Computed values

C₂F₆O₃ (space group P1̄), P = 1.5 GPa by HSE06+D3(BJ) => softest optical mode frequency at q = 0 (negative if unstable) 40.32 cm^-1
KLaGeF₆ (space group P3) by GGA-PBEsol => softest optical mode frequency at q = 0 (negative if unstable) 33.90 cm^-1, orientationally averaged electronic relative permittivity εr,∞ 2.703, static refractive index n(0) averaged over directions 1.644, double refraction (ne − no) 0.031
MgGe2S2Se (space group I4/mmm) by PET-OMAD-S (machine-learned potential) => softest optical mode frequency at q = 0 (negative if unstable) -86.74 cm^-1
Ca₃Al₂Se₆ (space group R3) by PET-OMAD-S (machine-learned potential) => softest optical mode frequency at q = 0 (negative if unstable) 40.11 cm^-1
In2Ga2N3As (space group Pmm2), +1.2% biaxial strain in the (010) plane by GFN1-xTB (tight binding) => softest optical mode frequency at q = 0 (negative if unstable) 17.52 cm^-1
FrInO₂ (space group I4̄2d) by r2SCAN meta-GGA => softest optical mode frequency at q = 0 (negative if unstable) 57.34 cm^-1
Co2FeAl (space group Fm-3m), -3% biaxial strain in the (001) plane, other dimensions held by r2SCAN meta-GGA => softest optical mode frequency at q = 0 (negative if unstable) 280.4 cm^-1
RhCu₂Zn₄ (space group I4/mmm) by GGA-PBEsol => softest optical mode frequency at q = 0 (negative if unstable) 67.73 cm^-1, e-ph resistivity at 300 K (I ∥ ab) 23.95 micro-ohm cm, ρph(300 K) along c 10.58 micro-ohm cm, λe-ph 0.235, electronic mean free path at T = 300 K 11.56 nm
Ni₅PtB₆ (space group Cm) by r2SCAN meta-GGA => softest optical mode frequency at q = 0 (negative if unstable) 131.3 cm^-1
Pb₂SnSSe₂ (space group P3̄m1) by BEEF-vdW => softest optical mode frequency at q = 0 (negative if unstable) -31.31 cm^-1
magnesium orthostannate (space group Pbam) by r2SCAN meta-GGA => softest optical mode frequency at q = 0 (negative if unstable) 111.5 cm^-1, average lattice thermal conductivity at 300 K 10.53 W/m-K, average κL at 300 K (isotopically pure) 10.73 W/m-K
galena (lead sulphide) (space group Fm3̄m), uniaxial strain ∥ [110]: -0.5% by r2SCAN meta-GGA => softest optical mode frequency at q = 0 (negative if unstable) 39.97 cm^-1
ordered PbSe₀.₅Te₀.₅ (space group R3̄m) by r2SCAN meta-GGA => softest optical mode frequency at q = 0 (negative if unstable) 20.53 cm^-1
WN2 (space group P-6m2), +2.4% biaxial strain in the (10-10) plane, other dimensions held by GGA-PBEsol => softest optical mode frequency at q = 0 (negative if unstable) 517.4 cm^-1
ordered Mg₀.₄Hg₀.₂Zn₀.₄Se (space group R3m), uniaxial strain ∥ [112̄0]: +2% by PET-OMat-S+D3(BJ) (machine-learned potential) => softest optical mode frequency at q = 0 (negative if unstable) 19.74 cm^-1
RbTlTe (space group R3m) by PET-OMAD-S (machine-learned potential) => softest optical mode frequency at q = 0 (negative if unstable) 63.68 cm^-1
Hf₂PtS₅Se (space group P3m1), uniaxial strain ∥ [11̄00]: +2% by PET-MAD-S 1.6+D3(BJ) (machine-learned potential) => softest optical mode frequency at q = 0 (negative if unstable) 21.36 cm^-1
Ti₂VSi₆ (space group C222) by PET-OMat-S (machine-learned potential) => softest optical mode frequency at q = 0 (negative if unstable) 134.3 cm^-1
ordered Ta₀.₅Nb₀.₅SSe (space group P3m1) by rVV10 => softest optical mode frequency at q = 0 (negative if unstable) 17.47 cm^-1
ordered CsBaAs₀.₅Sb₀.₅ (space group P4mm) by r2SCAN+D4 => softest optical mode frequency at q = 0 (negative if unstable) 20.30 cm^-1, orientationally averaged electronic relative permittivity εr,∞ 5.904, static refractive index n(0) averaged over directions 2.430
AlSb (space group P42/mnm), on the lattice of GaSb by HSE06 hybrid DFT => softest optical mode frequency at q = 0 (negative if unstable) 18.23 cm^-1
Fe₅Sn (space group P3̄m1) by r2SCAN meta-GGA => softest optical mode frequency at q = 0 (negative if unstable) 140.1 cm^-1
Zn2Cd2Se3Te (space group Pm) by SevenNet-l3i5 (machine-learned potential) => softest optical mode frequency at q = 0 (negative if unstable) 23.21 cm^-1
Sr₄HfPbO₈ (space group P2/m), shear strain of +2.25% between the [001] and [010] directions by GGA-PBEsol => softest optical mode frequency at q = 0 (negative if unstable) 36.92 cm^-1, orientationally averaged electronic relative permittivity εr,∞ 4.349, static refractive index n(0) averaged over directions 2.085
Sc₄Y₃N₇ (space group R3m) by GGA-PBEsol => softest optical mode frequency at q = 0 (negative if unstable) 80.00 cm^-1
SrLaO₄ (space group Cm) by MACE-MPA-0 (machine-learned potential) => softest optical mode frequency at q = 0 (negative if unstable) 99.50 cm^-1
ordered In₀.₂₅Ga₀.₇₅P₀.₇₅As₀.₂₅ (space group R3m), -1.5% biaxial strain parallel to (0001), zero out-of-plane strain by GFN1-xTB (tight binding) => softest optical mode frequency at q = 0 (negative if unstable) 30.88 cm^-1
HfNbSi₂O₇ (space group C2) by GGA-PBEsol => softest optical mode frequency at q = 0 (negative if unstable) 121.5 cm^-1
BiSbSe₂Te (space group P2₁/m), P = 1 GPa by r2SCAN+D3(BJ) => softest optical mode frequency at q = 0 (negative if unstable) 39.95 cm^-1
NaCaMgInBr₆ (space group R3) by r2SCAN meta-GGA => softest optical mode frequency at q = 0 (negative if unstable) 34.32 cm^-1, orientationally averaged electronic relative permittivity εr,∞ 3.434, static refractive index n(0) averaged over directions 1.853, double refraction (ne − no) -0.038
LaZn₂P₂ (space group I4/mmm) by HSEsol => softest optical mode frequency at q = 0 (negative if unstable) 90.96 cm^-1
BeHgZn2Te4 (space group I-4) by GGA-PBEsol => softest optical mode frequency at q = 0 (negative if unstable) 42.51 cm^-1